Simulation summary

1. Sr3Mg2Li2As4 (space group P-3m1): WC calculated direct gap Eg,dir 1.305 eV
2. triclinic C6H2B2Cl2Se4 (space group P-1, no. 2), at 2 GPa: mTASK (remark: doubtful) direction-averaged hole mass mh (harmonic mean) 2.427 m₀
3. monoclinic Co1 Fe5 Ge1 Mn1 (space group P2/m, no. 10): DFT (r2SCAN) atomic volume 11.9 A^3/atom
4. tetragonal Cd2 Ge2 O7 Zn1 (space group P-42_1m, no. 113): DFT-PBEsol calculated direct gap Eg,dir 1.409 eV